CeRu4Sb12 in Im-3 was studied in r²SCAN, where its E_form equals -0.40 eV per atom.

Y2Rh4SnGe3 in P-4m2 was studied in r²SCAN, where its E_form equals -0.86 eV per atom.

Pd3SbAs in C2/m was studied in r²SCAN, where its E_form equals -0.36 eV per atom.

Tl5Ag3(P2S6)2 in C2/c was studied in r2SCAN+rVV10, where its E_form equals -0.42 eV per atom.